crystal, symmetry, system, functional, remark, result
monoclinic HfO2, -, "Mn interstitial, with the pure elements as reservoirs", HSE, a lower state may be missing; a hybrid suits this metal reservoir poorly; not checked against measurements, "formation energy (charge 0, Fermi level at VBM) 4.29 eV; formation energy (charge -1, Fermi level at VBM) 9.36 eV"
GeSi3, P-4m2, "Pt interstitial, an ordered alloy, in the growth that favours it most, with chemical potentials relative to the elements of -1.38 eV for Pt", r²SCAN with HSE06 band edges, a lower state may be missing; the defect may not keep this charge in a larger cell; not checked against measurements, "formation energy (charge +2, Fermi level at VBM) 3.00 eV; formation energy (charge +1, Fermi level at VBM) 2.67 eV"
ZrHfO4, P2_1, "Cr substituting for Hf, an ordered alloy, in the growth that favours it most, with chemical potentials relative to the elements of -4.49 eV for Cr and -9.21 eV for Hf", r²SCAN with HSE06 band edges, not converged with the cell's size; not checked against measurements, "formation energy (charge -4, Fermi level at VBM) 19.33 eV"
bixbyite In2O3, Ia-3, "Ag interstitial, in the growth that favours it most, with chemical potentials relative to the elements of 0 eV for Ag", r²SCAN with HSE06 band edges + a hydrogenic model with r²SCAN's band mass, a lower state may be missing; not checked against measurements, "formation energy (charge 0, Fermi level at VBM) 3.47 eV"
2H-WSe2, -, "Pt substituting for W, with the pure elements as reservoirs", HSE, not converged with the cell's size; a hybrid suits this metal reservoir poorly; not checked against measurements, "formation energy (charge +1, Fermi level at VBM) 3.38 eV"
Si2ON2, Cmc21, "interstitial Fe, with the pure elements as reservoirs", HSE, a lower state may be missing; a hybrid suits this metal reservoir poorly; not checked against measurements, "formation energy (charge -3, Fermi level at VBM) 20.95 eV"
B3 AlP, -, "Cl substituting for P, in the growth that favours it most, with chemical potentials relative to the elements of -2.37 eV for Cl and -1.49 eV for P", r²SCAN with HSE06 band edges, the defect may not keep this charge in a larger cell; not checked against measurements, "formation energy (charge -1, Fermi level at VBM) 5.96 eV"
ScAl7N8, Cm, "Mo on Sc's site, an ordered alloy, in the growth that favours it most, with chemical potentials relative to the elements of -0.07 eV for Mo and -3.33 eV for Sc", r²SCAN with HSE06 band edges, the host itself is unstable; the chemical potentials are unsure; an unsure finite-size correction; not checked against measurements, "formation energy (charge +3, Fermi level at VBM) -5.45 eV; formation energy (charge -3, Fermi level at VBM) 18.01 eV"
2H-MoS2, P63/mmc, "interstitial Ta, in the growth that favours it most, with chemical potentials relative to the elements of -0.97 eV for Ta", r²SCAN+rVV10 with HSE06 band edges, a lower state may be missing; the defect may not keep this charge in a larger cell; not checked against measurements, "formation energy (charge -2, Fermi level at VBM) 8.48 eV; formation energy (charge -3, Fermi level at VBM) 10.11 eV"
anatase TiO2, I41/amd, "interstitial C, with the pure elements as reservoirs", HSE, a lower state may be missing; not converged with the cell's size; not checked against measurements, "formation energy (charge +3, Fermi level at VBM) -6.16 eV"
GaInZnO4, R3m, "As interstitial, in the growth that favours it most, with chemical potentials relative to the elements of 0 eV for As", r²SCAN with HSE06 band edges, a lower state may be missing; an unsure finite-size correction; not checked against measurements, "formation energy (charge +3, Fermi level at VBM) -2.81 eV; defect formation energy at mid-gap 1.73 eV"
CuAu-ordered AlGaAs2, P-4m2, "Na substituting for Al, an ordered alloy, in the growth that favours it most, with chemical potentials relative to the elements of -0.85 eV for Na and -1.07 eV for Al", r²SCAN with HSE06 band edges, not checked against measurements, "formation energy (charge -1, Fermi level at VBM) 3.18 eV; formation energy (charge -2, Fermi level at VBM) 4.03 eV; defect formation energy at mid-gap 2.18 eV"
zinc-blende GeSi, -, "Be substituting for Si, in the growth that favours it most, with chemical potentials relative to the elements of 0 eV for Be and 0 eV for Si", r²SCAN with HSE06 band edges + a hydrogenic model with r²SCAN's band mass, not checked against measurements, "formation energy (charge 0, Fermi level at VBM) 1.94 eV; formation energy (charge -1, Fermi level at VBM) 1.98 eV"
Al7GaN8, Cm, "La substituting for Al, an ordered alloy, on the 2a site with 4 N neighbours at a mean 1.90 Å, in the growth that favours it most, with chemical potentials relative to the elements of -2.21 eV for La and -2.23 eV for Al", r²SCAN with HSE06 band edges + a polaron self-interaction correction, not converged with the cell's size; not checked against measurements, "formation energy (charge +1, Fermi level at VBM) 2.36 eV"
α-BeO, -, "Sb substituting for Be, in the growth that favours it most, with chemical potentials relative to the elements of 0 eV for Sb and -3.61 eV for Be", r²SCAN with HSE06 band edges, not converged with the cell's size; an unsure finite-size correction; not checked against measurements, "formation energy (charge +3, Fermi level at VBM) -3.19 eV; formation energy (charge +2, Fermi level at VBM) -0.36 eV; formation energy (charge -3, Fermi level at VBM) 31.13 eV; formation energy (charge -4, Fermi level at VBM) 40.11 eV; formation energy (charge -5, Fermi level at VBM) 49.30 eV"
Pb2ZrTiO6, R3m, "interstitial As, with the pure elements as reservoirs", HSE, a lower state may be missing; the guest may have taken a host atom's site; not checked against measurements, "formation energy (charge -3, Fermi level at VBM) 12.93 eV"
greenockite (CdS), -, "Ta substituting for Cd, in the growth that favours it most, with chemical potentials relative to the elements of -0.75 eV for Ta and 0 eV for Cd", r²SCAN+rVV10 with HSE06 band edges, an unsure finite-size correction; not checked against measurements, "formation energy (charge +3, Fermi level at VBM) -1.80 eV"
tetragonal perovskite TiBaO3, -, "Fe substituting for Ti, in the growth that favours it most, with chemical potentials relative to the elements of -3.16 eV for Fe and -8.88 eV for Ti", r²SCAN with HSE06 band edges, the perfect host is probably unstable at 0 K; not checked against measurements, "formation energy (charge +1, Fermi level at VBM) -0.44 eV; formation energy (charge 0, Fermi level at VBM) 0.69 eV; formation energy (charge -1, Fermi level at VBM) 1.85 eV; formation energy (charge -2, Fermi level at VBM) 4.61 eV; defect formation energy at mid-gap 0.20 eV"
cubic Sc2O3, Ia-3, "interstitial P, with the pure elements as reservoirs", HSE, a lower state may be missing; an unsure finite-size correction; not checked against measurements, "formation energy (charge +5, Fermi level at VBM) -10.46 eV"
zeta-Nb2O5, -, "H interstitial, in the growth that favours it most, with chemical potentials relative to the elements of -0.71 eV for H", r²SCAN with HSE06 band edges + a polaron self-interaction correction, a lower state may be missing; not checked against measurements, "formation energy (charge 0, Fermi level at VBM) 1.02 eV"
2H-WS2, P6_3/mmc, "Rh substituting for W, in the growth that favours it most, with chemical potentials relative to the elements of -1.17 eV for Rh and -2.15 eV for W", r²SCAN+rVV10 with HSE06 band edges, a lower state may be missing; the defect may not keep this charge in a larger cell; not checked against measurements, "formation energy (charge -3, Fermi level at VBM) 7.09 eV"
cubic diamond (C), -, "substitutional Sb atom, in the growth that favours it most, with chemical potentials relative to the elements of 0 eV for Sb and 0.12 eV for C", r²SCAN with HSE06 band edges, not converged with the cell's size; not checked against measurements, "formation energy (charge +1, Fermi level at VBM) 12.39 eV; formation energy (charge 0, Fermi level at VBM) 17.45 eV; defect formation energy at mid-gap 15.04 eV"
YAG (Y3Al5O12), Ia-3d, "Na on Al's site, on the 16a site with 6 O neighbours at a mean 1.92 Å, in the growth that favours it most, with chemical potentials relative to the elements of -2.21 eV for Na and -6.85 eV for Al", r²SCAN with HSE06 band edges + a polaron self-interaction correction, a lower state may be missing; not checked against measurements, "formation energy (charge -1, Fermi level at VBM) 5.79 eV"
2H-MoSe2, P63/mmc, "interstitial As, in the growth that favours it most, with chemical potentials relative to the elements of 0 eV for As", r²SCAN+rVV10 with HSE06 band edges, a lower state may be missing; not checked against measurements, "formation energy (charge +3, Fermi level at VBM) 3.14 eV; formation energy (charge +2, Fermi level at VBM) 3.22 eV; formation energy (charge +1, Fermi level at VBM) 3.63 eV; formation energy (charge 0, Fermi level at VBM) 4.12 eV; formation energy (charge -1, Fermi level at VBM) 4.41 eV; formation energy (charge -2, Fermi level at VBM) 6.63 eV"
alpha-quartz SiO2, P3_221, "B substituting for O, in the growth that favours it most, with chemical potentials relative to the elements of -0.12 eV for B and -4.53 eV for O", r²SCAN with HSE06 band edges, not checked against measurements, "formation energy (charge 0, Fermi level at VBM) 4.28 eV; formation energy (charge -1, Fermi level at VBM) 9.61 eV; formation energy (charge -2, Fermi level at VBM) 15.96 eV"
zinc-blende GaP, F-43m, "vanadium (V, which isn't a vacancy) on Ga's site, in the growth that favours it most, with chemical potentials relative to the elements of -1.63 eV for V and -0.9 eV for Ga", r²SCAN with HSE06 band edges, not checked against measurements, "formation energy (charge +2, Fermi level at VBM) 1.77 eV; formation energy (charge 0, Fermi level at VBM) 1.35 eV; formation energy (charge -1, Fermi level at VBM) 3.06 eV; formation energy (charge -2, Fermi level at VBM) 5.66 eV; defect formation energy at mid-gap 1.35 eV"
rhombohedral YOF, -, "As substituting for F, in the growth that favours it most, with chemical potentials relative to the elements of 0 eV for As and -4.97 eV for F", r²SCAN with HSE06 band edges, an unsure finite-size correction; not checked against measurements, "formation energy (charge +4, Fermi level at VBM) -6.03 eV; formation energy (charge +3, Fermi level at VBM) -3.10 eV"
h-BN, P6_3/mmc, "Cl substituting for N, in the growth that favours it most, with chemical potentials relative to the elements of -1.56 eV for Cl and -2.81 eV for N", r²SCAN+rVV10 with HSE06 band edges, not converged with the cell's size; not checked against measurements, "formation energy (charge +1, Fermi level at VBM) 3.78 eV; formation energy (charge 0, Fermi level at VBM) 5.90 eV; formation energy (charge -1, Fermi level at VBM) 10.91 eV; formation energy (charge -2, Fermi level at VBM) 15.78 eV; defect formation energy at mid-gap 5.90 eV"
tetragonal SnO, -, "As substituting for O, in the growth that favours it most, with chemical potentials relative to the elements of -0.2 eV for As and -2.93 eV for O", r²SCAN+rVV10 with HSE06 band edges + a hydrogenic model with r²SCAN's band mass, an unsure finite-size correction; not converged with the cell's size; not checked against measurements, "formation energy (charge 0, Fermi level at VBM) 2.65 eV"
alpha-quartz GeO2, P3121, "interstitial As, with the pure elements as reservoirs", HSE, a lower state may be missing; an unsure finite-size correction; not checked against measurements, "formation energy (charge +5, Fermi level at VBM) -6.56 eV"
InSb, -, "F substituting for Sb, in the growth that favours it most, with chemical potentials relative to the elements of -3.79 eV for F and -0.41 eV for Sb", r²SCAN+rVV10 with HSE06 band edges, an unsure finite-size correction; the defect may not keep this charge in a larger cell; not checked against measurements, "formation energy (charge -1, Fermi level at VBM) 2.57 eV"
Ge, -, "substitutional Er atom, with chemical potentials relative to the elements of 0 eV for Er and 0 eV for Ge", r²SCAN with HSE06 band edges, an unsure finite-size correction; the guest's 4f shell is frozen; not checked against measurements, "formation energy (charge -1, Fermi level at VBM) 1.67 eV; formation energy (charge -2, Fermi level at VBM) 2.81 eV; defect formation energy at mid-gap 1.29 eV"